Pb4Cd2Te3Se3 (space group C2, no. 5) by r2SCAN+SOC (remark: doubtful: it includes the strain energy of another functional's geometry) -> ΔE_mix vs. Immm Pb2CdSe3 and Immm Pb2CdTe3 12.82 meV/atom